With DFT-HSE06, we obtain for ruthenium in an interstitial position (Ruᵢ) in diamond cubic elemental silicon [No. 227] (charge 0, spin 1, about Td symmetry, nucleus: Si with 4 Si at 2.35 to 2.36 Å, 4.73 Å from the atom with the most spin, mean of 4 alike) (remark: the isotropic part lacks core polarization) a smallest-magnitude principal value of the ²⁹Si hyperfine tensor of 0.81 MHz, a ²⁹Si A-tensor principal component of second-largest magnitude of 1.24 MHz and a ²⁹Si principal hyperfine coupling constant of largest magnitude of 1.24 MHz.